Computed values

Compound & Symmetry & Theory & Maximum atom-resolved spin moment [μB] \\
\hline
Cd2Mn3O8 & P63mc & PBE & 2.453 \\
HfO8Ti2V & Cm & mBJ & 0.900 \\